At the DFT (r2SCAN) level, rhombohedral Gd6WO12 [R-3, no. 148] shows a rms displacement along one axis at 298 K (Gd) of 0.068 Å, a rms displacement along one axis at 298 K (W) of 0.057 Å and a rms displacement along one axis at 298 K (O) of 0.081 Å. At the DFT (r2SCAN) level, alpha″-Fe8N shows a rms displacement along one axis at 298 K (Fe) of 0.065 Å and a rms displacement along one axis at 298 K (N) of 0.067 Å. At the r2SCAN+U level, Ca2TaWO6 [R3] shows a rms displacement along one axis at 298 K (Ca) of 0.094 Å, a rms displacement along one axis at 298 K (Ta) of 0.056 Å, a rms displacement along one axis at 298 K (W) of 0.055 Å and a rms displacement along one axis at 298 K (O) of 0.090 Å. At the r2SCAN+rVV10 level, stannite Cu2CdSiTe4 shows a rms displacement along one axis at 298 K (Cu) of 0.133 Å, a rms displacement along one axis at 298 K (Cd) of 0.134 Å, a rms displacement along one axis at 298 K (Si) of 0.100 Å and a rms displacement along one axis at 298 K (Te) of 0.107 Å. At the DFT (r2SCAN) level, MnP-type rhodium monoarsenide shows a rms displacement along one axis at 298 K (Rh) of 0.076 Å and a rms displacement along one axis at 298 K (As) of 0.070 Å. At the r2SCAN+rVV10 level, tetragonal Ga2TeSe2 [I41md, no. 109] shows a rms displacement along one axis at 298 K (Ga) of 0.117 Å, a rms displacement along one axis at 298 K (Te) of 0.148 Å and a rms displacement along one axis at 298 K (Se) of 0.113 Å. According to r2SCAN+rVV10, orthorhombic Sn(SCN)F [Pnma, no. 62] has a rms displacement along one axis at 298 K (Sn) of 0.156 Å, a rms displacement along one axis at 298 K (C) of 0.156 Å, a rms displacement along one axis at 298 K (N) of 0.203 Å, a rms displacement along one axis at 298 K (S) of 0.170 Å and a rms displacement along one axis at 298 K (F) of 0.172 Å. According to DFT (r2SCAN), AgZn2BO4 [I-42m] has a rms displacement along one axis at 298 K (Ag) of 0.107 Å, a rms displacement along one axis at 298 K (Zn) of 0.085 Å, a rms displacement along one axis at 298 K (B) of 0.074 Å and a rms displacement along one axis at 298 K (O) of 0.084 Å.